| compound | system | method | remark | shift of the top interface's electron barrier from the unmodified interface's [eV] |
|---|---|---|---|---|
| short-circuited Pt(111)/wurtzite Al0.67Sc0.33N(0001)/Pt(111) capacitor | 8 cation monolayers, zigzag cation ordering, fcc Pt electrodes strained to the film's in-plane lattice, abrupt single-domain, electrode metal of the first plane at the top interface swapped for Mo, P pointing from the top interface toward the bottom one | r²SCAN+rVV10 | not checked against measurements; an electrode reconstructed | -1.08 |